First-principles data

## rock salt Al0.67Sc0.33N with Zn on 6.25% of the cation sites and compensating vacancies on 2.08% of the N sites, stress-free, one quasi-random Al29Sc16Zn3N47 cell
HSE06 on r2SCAN+rVV10 geometries results
remark: not checked against measurements
valence band top measured from that of the wurtzite phase, using anion alignment: 0.90 eV
conduction band minimum relative to that of the wurtzite phase, anion-aligned: 0.24 eV

## gas-phase reaction Hf(NMe2)2(OiPr)2 → Hf(NMe2)(OiPr)2 + NMe2
ωB97M-V//PBE0-D3(BJ) results
remark: not checked against measurements
bond-breaking enthalpy at 298 K: 380.9 kJ mol⁻¹
ΔG (298 K, 1 bar): 326 kJ mol⁻¹
ΔG (500 K, 1 bar): 287 kJ mol⁻¹
ΔG (700 K, 1 bar): 250 kJ mol⁻¹

## gas-phase reaction Co(MeCp)(CO)2 → Co(MeCp)(CO) + CO
r2SCAN-D4//PBE0-D3(BJ) results
remark: this method missed its lab check
bond-breaking enthalpy at 298 K: 195.8 kJ mol⁻¹

## zinc-blende SiC (3C, F-43m) containing 4.5×10²⁰ In atoms/cm³ in place of 0.926% of the C atoms, periodic array of neutral dopants, at the undoped r2SCAN lattice, no spin-orbit coupling
r²SCAN results
remark: not checked against measurements
calculated average energy above Ev of the dopant-induced gap band in the minority-spin channel: 1.48 eV
calculated bottom of the in-gap minority-spin impurity band, measured from the valence band maximum: 1.42 eV
calculated E_top − E_VBM of the minority-spin in-gap impurity band: 1.55 eV
occupation of the minority-spin impurity band in the band gap: 67 %
dopant (In) contribution to the spin-minority defect band in the gap: 31 %
contribution of the atoms neighboring In to the minority-spin in-gap impurity band: 25 %